First-principles data

- Au₂HgSiS₃Se (Cm): PBEsol (remark: doubtful: it relaxed to a cell whose proportions differ from the given one's by over 8%) V/N 22.1 Å3/atom
- Li₂Hg₂PSb (R3m), -1% axial strain in the [1-100] direction: HISS+SOC V/N 21.3 Å3/atom